Crystal  Space group  System  Theory  Result
AgPtCuAl5  P4mm  uniaxial strain ∥ [001]: -0.75%  HSE06  calculated band gap 0.00 eV
CaSbNO2  I4/mcm  -  PBEsol  formation enthalpy -1.45 eV atom⁻¹
Mg2Ir3Ga  R-3m  -  r2SCAN  B_0 178 GPa
Cs2YScSe4  P-3m1  +1.2% biaxial strain in the (11-20) plane  BEEF-vdW  elastic strain energy 1.940 meV/atom; avg. in-plane stress (+ = tension) 0.838 GPa
Hf3Ni4Zn2  C2/m  -  MACE-MPA-0 (machine-learned potential)  formation enthalpy -0.40 eV atom⁻¹
Hf2ZrVMn2Si4  Cm  uniaxial strain ∥ [010]: +2.4%  PBEsol  elastic strain energy 4.113 meV/atom; σ (uniaxial, tension positive) 3.716 GPa
EuAuTeF  P4/nmm  -  PBEsol+U  volume 21.2 Å³ per atom
SrHOCl  P63mc  -  optB88-vdW  formation enthalpy -2.46 eV atom⁻¹